Calculated properties

| crystal | space group | functional | magnetic moment per atom [μB/atom] |
|---|---|---|---|
| NiPdCo4 | P3m1 | HSE | 1.52 |
| RuCo2GeSi2 | P4mm | GGA-PBEsol | 0.13 |